DFT (PBEsol) run on adsorbed Co monomer on Cu(111) stretched biaxially by 1.5% (remark: the same calculation in r2SCAN+rVV10 missed its lab check on metal adatoms) finished: adsorption energy relative to the free atom (negative = bound) = -3.335 eV
PBEsol on HSE06 geometries run on ordered Hf0.5Zr0.5O2 (Pc), silicon substitutional on hafnium, polar orthorhombic phase, Hf and Zr in alternate (001) planes, charge +1, spin 1/2, about C1 symmetry, nucleus: O with 1 Si at 1.62 Å, 1 Zr at 2.33 Å and 1 Hf at 2.35 Å, 2.95 Å from the atom with the most spin finished: ¹⁷O Fermi contact term = -2.51 MHz, anisotropic part b of the ¹⁷O hyperfine interaction (A∥ = a_iso + 2b) = -3.19 MHz, C_Q(¹⁷O) = -3.74 MHz, site spin magnetisation (Voronoi-cell integration) = 0.019 electrons
ωB97M-V without VV10//ωB97X-D3(BJ) run on gaseous InMe(NEt2), name: (diethylamido)(methyl)indium finished: permanent dipole moment (PDM) = 0.19 D
r2SCAN meta-GGA run on a-In–Ga–Zn–O with cation ratio In:Ga:Zn = 1:1:4, O atom (bonded to 2 In and 1 Zn; to 2 In and 2 Zn without the defect; 2.13 Å from the defect) at an O vacancy (charge +2; the missing O was bonded to 1 In and 3 Zn; nearest metals In at 1.6 Å, Zn at 2.5 Å, Zn at 2.5 Å, Zn at 2.7 Å and Ga at 3.0 Å) (remark: such values missed their lab check; a learned potential made the glass; the sign means little, as η is near 1) finished: C_Q(¹⁷O) = 6.49 MHz, η (EFG) = 0.94
r2SCAN+rVV10 run on parallel MoS2 bilayer whose stacking order changes from AbA BcB to AbA CaC as one layer slides over the other, compressed along the stacking direction at 1 GPa, stacking written bottom first, anions in caps (remark: not checked against measurements) finished: shear domain-wall energy per unit length in the FK model = 1.079 eV/nm, tensile domain-wall energy per unit length in the FK model = 1.761 eV/nm, tensile domain wall width (Frenkel-Kontorova model) = 5.72 nm
PBE0-D3(BJ)//ωB97X-D3(BJ) run on electron ionization of gaseous BF3(OH2) with neutral loss of BF3 to leave H2O⁺ and 2 free electrons (remark: not checked against measurements) finished: 0 K thermochemical threshold energy = 12.72 eV
HSE06 (relaxed in HSE06) run on one added water molecule (whole or as two hydroxyls) in amorphous Ga-Zn oxide (Ga:Zn = 2:1), at a site beside a void where it rests at charge 0 as two hydroxyls, with O bonded to Ga at 1.87 Å, Zn at 2.06 Å, and O bonded to Ga at 1.88 Å, Zn at 2.05 Å, Fermi level at the conduction band minimum, against water vapour (remark: a learned potential made the glass; not checked against measurements, and a related check on crystals missed; without dispersion; one site in one model) finished: formation energy of the defect in the 0 charge state = -0.75 eV
rev-vdW-DF2//r2SCAN+rVV10 run on bare TiN(100), bis(tert-butylimido)bis(dimethylamido)molybdenum adsorbed on a full inhibitor layer of butylphosphonic acid (bound by BuPO3H2 → PC4H10O3* + ½ H2; 5.6 per nm²), less one molecule per cell,, 1.78 nm² cell (remark: not checked against measurements) finished: non-dissociative adsorption energy (negative if bound) = -0.65 eV
r2SCAN + defect scattering theory run on CoSi2 (cobalt disilicide) (Fm-3m), molybdenum interstitial (remark: not checked against measurements) finished: specific residual resistivity (dilute limit) = 15.0 μΩ cm per at.%
rev-vdW-DF2 run on solid Al(iPr-amd)2Cl, hypothetical molecular crystal, C2/c, primitive cell containing 2 f.u., structure prototype: the Ga analog (remark: this method missed its lab check on differences between like compounds; this functional's sublimation energies depend on the pseudopotentials) finished: static-lattice sublimation energy = 142.2 kJ mol⁻¹, heat of sublimation at 298 K (approximated as static energy − 2RT) = 137.3 kJ mol⁻¹, energy cost of breaking up the lattice into free molecules without geometry relaxation = 152.9 kJ mol⁻¹, molecular relaxation energy (gas-phase minimum minus isolated molecule at its crystal geometry) = -10.7 kJ mol⁻¹
PBEsol on HSE06 geometries run on β-Ga2O3 (C2/m), Ni on Ga's site, charge 0, spin 1/2, on the Ga site with 6 O at a mean 2.00 Å, about C1 symmetry, nucleus: O with 3 Ga at 1.88 to 2.12 Å and 1 Ni at 1.97 Å, 1.97 Å from the atom with the most spin finished: ¹⁷O Fermi contact term = -17.3 MHz, anisotropic part b of the ¹⁷O hyperfine interaction (A∥ = a_iso + 2b) = -3.05 MHz, C_Q(¹⁷O) = -3.09 MHz, site spin magnetisation (Voronoi-cell integration) = 0.013 electrons
B3LYP-D4/C-PCM with 12 explicit outer waters run on [NbOF5]2− in water, singlet with an octahedral ligand arrangement finished: d_avg(Nb–F) = 1.998 Å, average Nb–O(oxo) bond length = 1.756 Å, number of H-bonds donated by the solute to the outer waters = 0.00, number of solute–outer water hydrogen bonds with the solute as acceptor = 8
rev-vdW-DF2 run on the reaction SiCl2F2* → SiClF2* + Cl* on Si-terminated tetragonal WSi2(112) (remark: not checked against measurements) finished: ΔE of reaction with adsorbates at infinite separation = -1.34 eV
ωB97M-V//ωB97X-D3(BJ) run on gas-phase dissociative ionization e⁻ + GeCl2(NMe3) → GeCl(NMe3) + Cl⁺ + 2 e⁻ (remark: not checked against measurements) finished: 0 K thermochemical threshold energy = 17.19 eV
TASK on r2SCAN geometries run on Ga-doped ZnO (P63mc, 1.39% of Zn sites substituted, 5.9×10²⁰ cm⁻³), regularly spaced neutral dopants, constrained to the pristine r2SCAN cell, no SO coupling (remark: not checked against measurements) finished: free-electron count per dopant = 1
PBEsol ΔSCF on r2SCAN+rVV10 geometries run on α-cristobalite SiO2(101) with 4.9 single silanols per nm², C atom (in C6H15O3Si; bonded to 3 H and C; one of 3 alike) of the adsorbed product of the step O-H* + Si(OEt)4 → O-Si(OEt)3* + EtOH, coverage 0.61 per nm² (remark: its lab check passed, but had no case like this; the product may have lower forms) finished: C 1s XPS peak position on a binding-energy scale zeroed at the adsorbate-free surface's vacuum level and calibrated with one measured line = 290.31 eV